Computed values

TASK on r2SCAN geometries gives hexagonal SiC (4H, P6₃mc) containing 3.8×10²⁰ Al atoms/cm³ in place of 0.781% of the C atoms (periodically repeated neutral dopants, k site coordinated by 4 Si, r2SCAN lattice constants of the pristine host, site symmetry 3m, no SOC) (remark: not checked against measurements; another form is close in energy, and other methods may prefer it) a magnetic moment per dopant of 1 μB, a magnetic moment on Al of 0.14 μB and a magnetic moment on Al's neighbors of 0.20 μB.

LAK on r2SCAN geometries predicts that α-Ga2O3 (R-3c) with W on 6.25% of the Ga sites (2.6×10²¹ cm⁻³) (periodic array of neutral dopants, at the undoped r2SCAN lattice, no spin-orbit coupling) (remark: not checked against measurements) has a magnetic moment per dopant of 3 μB, a magnetic moment on W of 2.31 μB and a magnetic moment on W's neighbors of 0.14 μB.

TASK on r2SCAN+rVV10 geometries gives HfS2 (P-3m1) with P on 5.56% of the S sites (1.7×10²¹ cm⁻³) (bulk layered crystal, periodic array of neutral dopants, at the undoped r2SCAN+rVV10 lattice, no spin-orbit coupling) (remark: not checked against measurements) a magnetic moment per dopant of 0.69 μB, a magnetic moment on P of 0.21 μB and a magnetic moment on P's neighbors of 0.01 μB.

DFT-r2SCAN gives heavily titanium-doped GaN (P63mc, 6.25% of the gallium replaced, 2.7×10²¹ dopant atoms/cm³) (periodic neutral doping, host r2SCAN lattice, single mirror plane at the site, without spin-orbit coupling) (remark: not checked against measurements; another form is close in energy, and other methods may prefer it; dopant states pin the Fermi level, so the carrier count is an estimate) a magnetic moment per dopant of 0.86 μB, a magnetic moment on Ti of 0.71 μB and a magnetic moment on Ti's neighbors of -0.04 μB.